DFT results

According to DFT (r2SCAN), Tl2FePuO8 (P-1) has a first-neighbor distance r(Fe–O) of 1.82 Å, a first-neighbor distance r(Pu–O) of 1.88 Å and a first-neighbor distance r(Tl–O) of 2.14 Å.